* tetragonal Rh4La2Ge3As (P-4m2): r²SCAN (remark: metallic, and in good metals electrons carry most of the heat) bulk/shear modulus ratio 2.64, longitudinal sound velocity 4.91 km s⁻¹, v_t 2.46 km s⁻¹, mean sound velocity v_m 2.76 km s⁻¹, θ_Debye 310 K, κ_L,min 0.78 W/mK
* orthorhombic InTa7 (Cmmm): r²SCAN (remark: metallic, and in good metals electrons carry most of the heat) bulk/shear modulus ratio 2.69, longitudinal sound velocity 4.20 km s⁻¹, v_t 2.09 km s⁻¹, mean sound velocity v_m 2.35 km s⁻¹, θ_Debye 265 K, κ_L,min 0.67 W/mK